In5AsSb4 in R3m, +3% biaxial strain in the (0001) plane | r2SCAN | lattice strain Δd/d0 of the (0001) planes -1.690 %
Fe2Si in P-3m1, -0.5% biaxial strain in the (0001) plane | PBEsol | lattice strain Δd/d0 of the (0001) planes 0.326 %
Mg2HfBiO6 in R3, +2.4% biaxial strain in the (0001) plane | r2SCAN | lattice strain Δd/d0 of the (0001) planes -1.853 %
IrCo2 in P-3m1, +1.6% biaxial strain in the (0001) plane | PBEsol | lattice strain Δd/d0 of the (0001) planes -0.797 %
Pb6CdSTe6 in R3m, +0.5% biaxial strain in the (0001) plane | r2SCAN | lattice strain Δd/d0 of the (0001) planes -0.518 %
As2Ga2S3Te3 in R3m, +0.5% biaxial strain in the (0001) plane | r2SCAN+rVV10 | lattice strain Δd/d0 of the (0001) planes -0.519 %
YPd2Al in P63/mmc, +1% biaxial strain in the (0001) plane | r2SCAN | lattice strain Δd/d0 of the (0001) planes -1.026 %
BaLuP2O8 in P-3m1, -1% biaxial strain in the (0001) plane | r2SCAN | lattice strain Δd/d0 of the (0001) planes 0.924 %
Ga2Al2N3P in R3m, +0.5% biaxial strain in the (0001) plane | r2SCAN | lattice strain Δd/d0 of the (0001) planes -0.240 %
MnFe2Co4Pt2 in P3m1, +1% biaxial strain in the (0001) plane | PBEsol | lattice strain Δd/d0 of the (0001) planes -0.691 %
InGa6N4As3 in R3m, +1% biaxial strain in the (0001) plane | r2SCAN | lattice strain Δd/d0 of the (0001) planes -0.485 %
EuCa6 in R-3, -1.2% biaxial strain in the (0001) plane | PBEsol | lattice strain Δd/d0 of the (0001) planes 0.268 %